r²SCAN+rVV10 predicts that the (001) surface of NiCuTe (space group P4/nmm) (11.5 Å film) has a surface energy per unit area of 0.67 J/m2.
DFT (r2SCAN) predicts that Bi substituting for Sn (site 2 of 4) in SnGe2 (space group Pmm2) (1 in 8) has a length of lattice vector a of 4.241 Å, a b-axis lattice constant of 4.254 Å, a lattice constant c of 18.15 Å, an average of the 4 shortest interatomic distances from the doping site of 2.829 Å and an atomic volume change ΔΩ/Ω$_0$ of 1.834 %.
PET-OMat-S (machine-learned potential) predicts that a neutral H vacancy in Cs$_4$HF$_3$ (space group Pm$\bar{3}$m, cubic) (vs. pure elements, 32 atoms/cell) has a formation energy of 0.67 eV.
DFT-PBEsol predicts that Mn$_2$Ga$_2$Sn (space group P$\bar{3}$m1, trigonal) has a calculated VBM–CBM gap of 0.00 eV.